PBEsol gives Lu1 Mg2 Y3 (C2) an average volume per atom of 27.7 Å3/atom.